DFT results

Formula & Functional & Remark & Result \\
\hline
Ni(001) on GeO2(110) (rutile structure) & r2SCAN+rVV10 with HSE06 band edges & - & electron injection barrier 1.25 eV \\
cubic Y$_2$O$_3$(110) on cubic Rb$_2$TeCl$_6$(110) & r2SCAN+rVV10 & - & interfacial work of separation 0.38 J m⁻²; closest atomic contact across the interface 2.68 Å; interface dipole potential step ΔV -0.65 eV \\
P31c Si3N4(10-10) on P63/mmc Co(10-11), which rearranged & r2SCAN+rVV10 & this method missed its lab check & cross-plane DC dielectric constant of the film 7.84 \\
I-42d CuAlTe2(110) on P42/mnm GeO2(100) & r2SCAN+rVV10 & - & interfacial work of separation 0.71 J m⁻²; closest atomic contact across the interface 1.81 Å; interface dipole potential step ΔV -0.90 eV \\